DFT results

## Rb2LiTlI4 (No. 10)
r2SCAN+rVV10+SOC results
formation energy per atom: -1.50 eV per atom

## AuCu6Zn (No. 123)
MACE-MPA-0 (machine-learned potential) results
formation energy per atom: -0.05 eV per atom

## Rb2HOCl (P21/m)
r2SCAN results
formation energy per atom: -1.73 eV per atom

## Ru2GaP (No. 123)
PET-MAD-S 1.6 (machine-learned potential) results
formation energy per atom: -0.42 eV per atom

## SrFe2S4 (No. 87)
SevenNet-l3i5 (machine-learned potential) results
formation energy per atom: -0.83 eV per atom

## HfPd2 (No. 191)
r2SCAN+SOC results
formation energy per atom: -0.51 eV per atom

## Mo3Se3S2Te (No. 1)
rev-vdW-DF2 results
remark: doubtful: it includes the strain energy of another functional's geometry
formation energy per atom: -0.56 eV per atom

## Cu2TlInSe4 (I-4)
MS0 results
remark: doubtful: it includes the strain energy of another functional's geometry
formation energy per atom: -0.32 eV per atom

## GeSi5 (No. 156)
r2SCAN results
remark: doubtful: it includes the strain energy of another functional's geometry
formation energy per atom: 0.01 eV per atom

## Ti4Ru3Ag (Pmmm)
optB88-vdW results
remark: doubtful: it includes the strain energy of another functional's geometry
formation energy per atom: -0.49 eV per atom

## HgCd4Se5 (No. 160)
AM05 results
formation energy per atom: -0.53 eV per atom

## MgRuGa (No. 63)
MACE-MPA-0 (machine-learned potential) results
formation energy per atom: -0.26 eV per atom

## NaAlS2 (No. 122)
PET-OMAD-S (machine-learned potential) results
formation energy per atom: -1.21 eV per atom

## RuRh3 (No. 47)
HSE06 results
remark: doubtful: it includes the strain energy of another functional's geometry
formation energy per atom: 0.02 eV per atom

## TiPtS2Se2 (No. 12)
rVV10 results
formation energy per atom: -0.74 eV per atom

## SrIr2Zn (No. 166)
vdW-DF-cx results
remark: doubtful: it includes the strain energy of another functional's geometry
formation energy per atom: -0.16 eV per atom